Calculated properties

[r2SCAN+rVV10 with HSE06 band edges] ML MoSSe (Se side down) contacted by TiN(100) (remark: this method failed a lab check: a barrier's change between two contacts, against spectra): Schottky barrier Φn = 0.267 eV, Schottky barrier Φp = 1.68 eV